First-principles data

## LaRhAl4 (Cmcm)
DFT-r2SCAN results
mean Bader basin volume (La): 22.2 Å³
mean Bader basin volume (Rh): 33.2 Å³
mean Bader basin volume (Al): 15.1 Å³

## YPd2Sn4 (Pnma)
DFT-r2SCAN results
mean Bader basin volume (Y): 17.1 Å³
mean Bader basin volume (Pd): 21.3 Å³
mean Bader basin volume (Sn): 24.1 Å³

## La2Pt4GeSb3 (P-4m2)
DFT-r2SCAN results
mean Bader basin volume (La): 22.5 Å³
mean Bader basin volume (Pt): 23.8 Å³
mean Bader basin volume (Ge): 17.4 Å³
mean Bader basin volume (Sb): 21.0 Å³

## FeNi4Ru (P-1)
DFT-r2SCAN results
mean Bader basin volume (Fe): 10.3 Å³
mean Bader basin volume (Ni): 11.0 Å³
mean Bader basin volume (Ru): 14.1 Å³

## TaCoNi14 (Amm2)
DFT-r2SCAN results
mean Bader basin volume (Ta): 12.0 Å³
mean Bader basin volume (Co): 10.8 Å³
mean Bader basin volume (Ni): 10.9 Å³

## La2Zr2O7 (Fd-3m)
DFT-r2SCAN results
mean Bader basin volume (La): 18.2 Å³
mean Bader basin volume (Zr): 10.2 Å³
mean Bader basin volume (O): 14.5 Å³

## IrPd2Zn8 (Immm)
DFT-r2SCAN results
mean Bader basin volume (Ir): 20.4 Å³
mean Bader basin volume (Pd): 18.0 Å³
mean Bader basin volume (Zn): 12.6 Å³

## Rb2InNpCl6 (P2_1/c)
r²SCAN+U results
mean Bader basin volume (Rb): 29.7 Å³
mean Bader basin volume (In): 31.5 Å³
mean Bader basin volume (Np): 21.1 Å³
mean Bader basin volume (Cl): 37.4 Å³

## C15H12Cl2N2O2 (P-1)
r²SCAN+rVV10 results
mean Bader basin volume (C): 9.5 Å³
mean Bader basin volume (H): 6.1 Å³
mean Bader basin volume (O): 15.8 Å³
mean Bader basin volume (N): 13.1 Å³
mean Bader basin volume (Cl): 31.0 Å³

## K2UBr5 (Pnma)
r²SCAN+U results
mean Bader basin volume (K): 21.9 Å³
mean Bader basin volume (U): 22.7 Å³
mean Bader basin volume (Br): 39.4 Å³

## Sr2CaPt7Si2 (R-3m)
DFT-r2SCAN results
mean Bader basin volume (Sr): 17.5 Å³
mean Bader basin volume (Ca): 13.1 Å³
mean Bader basin volume (Pt): 22.7 Å³
mean Bader basin volume (Si): 8.7 Å³

## Sr2PrSbO6 (P21/c)
DFT-r2SCAN results
mean Bader basin volume (Sr): 17.0 Å³
mean Bader basin volume (Pr): 16.8 Å³
mean Bader basin volume (Sb): 9.0 Å³
mean Bader basin volume (O): 15.0 Å³

## MgFeIr4Ga2 (P4/mmm)
DFT-r2SCAN results
mean Bader basin volume (Mg): 4.6 Å³
mean Bader basin volume (Fe): 9.1 Å³
mean Bader basin volume (Ir): 19.2 Å³
mean Bader basin volume (Ga): 10.1 Å³

## CaLa2Sn2 (P4/mbm)
DFT-r2SCAN results
mean Bader basin volume (Ca): 17.0 Å³
mean Bader basin volume (La): 29.3 Å³
mean Bader basin volume (Sn): 41.7 Å³

## MnPtZn4 (Cmmm)
DFT-r2SCAN results
mean Bader basin volume (Mn): 11.2 Å³
mean Bader basin volume (Pt): 20.8 Å³
mean Bader basin volume (Zn): 13.3 Å³

## RaNpS3 (Pnma)
r²SCAN+rVV10 results
mean Bader basin volume (Ra): 31.5 Å³
mean Bader basin volume (Np): 18.7 Å³
mean Bader basin volume (S): 30.8 Å³

## LiBBr4 (P-42c)
r²SCAN+rVV10 results
mean Bader basin volume (Li): 3.8 Å³
mean Bader basin volume (B): 4.5 Å³
mean Bader basin volume (Br): 38.2 Å³

## Sr6SnGe2 (Immm)
DFT-r2SCAN results
mean Bader basin volume (Sr): 25.4 Å³
mean Bader basin volume (Sn): 67.1 Å³
mean Bader basin volume (Ge): 44.7 Å³

## FeAsP (P2_1/c)
DFT-r2SCAN results
mean Bader basin volume (Fe): 10.1 Å³
mean Bader basin volume (As): 16.1 Å³
mean Bader basin volume (P): 15.2 Å³

## Zr3Te (P2_1/m)
DFT-r2SCAN results
mean Bader basin volume (Zr): 20.8 Å³
mean Bader basin volume (Te): 31.6 Å³

## Cs4ZrTe4 (P4_2/nmc)
r²SCAN+rVV10 results
mean Bader basin volume (Cs): 43.6 Å³
mean Bader basin volume (Zr): 17.2 Å³
mean Bader basin volume (Te): 62.6 Å³

## NiRh2B2 (C2/c)
DFT-r2SCAN results
mean Bader basin volume (Ni): 9.5 Å³
mean Bader basin volume (Rh): 13.7 Å³
mean Bader basin volume (B): 6.5 Å³

## Ca2Ir3Ge (R-3m)
DFT-r2SCAN results
mean Bader basin volume (Ca): 12.2 Å³
mean Bader basin volume (Ir): 22.1 Å³
mean Bader basin volume (Ge): 15.4 Å³

## Ba4FeGa2S6F4 (Pnma)
DFT-r2SCAN results
mean Bader basin volume (Ba): 24.6 Å³
mean Bader basin volume (Fe): 11.8 Å³
mean Bader basin volume (Ga): 12.0 Å³
mean Bader basin volume (S): 28.7 Å³
mean Bader basin volume (F): 15.0 Å³